Simulation summary

formula, case, functional, remark, result
isolated neutral Co–Kr diatomic system, "state: lowest found, energy reference: free atoms", scalar-relativistic LDA, not checked against measurements, V(r = 0.25 Å) 9945.8 eV; V(r = 0.3 Å) 6578.2 eV; V(r = 0.35 Å) 4366.9 eV; V(r = 0.4 Å) 2989.8 eV; V(r = 0.45 Å) 2131.1 eV; V(r = 0.5 Å) 1561.8 eV
isolated neutral La–Ir diatomic system, "state: lowest found, energy reference: free atoms", scalar-relativistic PBE0, not checked against measurements, V(r = 0.4 Å) 9049.3 eV; V(r = 0.45 Å) 6306.7 eV; V(r = 0.5 Å) 4545.7 eV; V(r = 0.6 Å) 2504.4 eV; V(r = 0.7 Å) 1431.3 eV; V(r = 0.8 Å) 853.6 eV
isolated neutral H–Sn diatomic system, "state: lowest found, energy reference: free atoms", scalar-relativistic MP2, not checked against measurements, V(r = 0.25 Å) 660.8 eV; V(r = 0.3 Å) 447.8 eV; V(r = 0.35 Å) 310.1 eV; V(r = 0.4 Å) 219.0 eV; V(r = 0.45 Å) 157.9 eV; V(r = 0.5 Å) 116.4 eV
isolated neutral N–As diatomic system, "state: lowest found, energy reference: free atoms", scalar-relativistic CCSD(T), not checked against measurements, V(r = 1 Å) 32.32 eV; V(r = 1.1 Å) 15.78 eV; V(r = 1.2 Å) 5.855 eV; V(r = 1.3 Å) 0.163 eV; V(r = 1.4 Å) -2.882 eV; V(r = 1.5 Å) -4.301 eV